DFT results

| Compound | Space group | Case | Functional | Density of states N(E) averaged over approximately EF ± 0.2 eV [states/eV per atom] |
|---|---|---|---|---|
| BaLaTi2S5 | No. 123 | - | SCAN | 0.443 |
| ZrNi2Ge | No. 194 | +2.4% biaxial strain in the (0001) plane | r2SCAN+rVV10 | 0.634 |